First-principles data

| formula | space group | case | functional | remark | mean electron effective mass [electron masses] |
|---|---|---|---|---|---|
| demicheleite-(Br) (BiBrS) | Pnma, no. 62 | -1.5% biaxial strain in the (100) plane | PBE+D3 | doubtful | 0.37 |
| LiNa5S6 | Amm2, no. 38 | +2.4% biaxial strain in the (010) plane | DFT-PBE | - | 0.37 |
| Ba2LaSbO6 | R-3 | +2% biaxial strain in the (0001) plane | DFT (LDA) | - | 0.68 |
| Bi2FeAlO6 | Pmm2 | +1% biaxial strain in the (001) plane | DFT (LDA) | not the ground state; doubtful | 2.06 |
| NaSb | P2_1/c, no. 14 | - | DFT-PBE | - | 0.24 |
| BaO3P | P2_1/c, no. 14 | - | DFT-PBE | doubtful | 1.57 |
| GeHfO7Y2 | Cm, no. 8 | at 5 GPa | r2SCAN+rVV10 | - | 0.60 |
| GeMg2O6Si | Cc, no. 9 | +1.5% shear strain between [100] and [010] | DFT-PBEsol | - | 0.43 |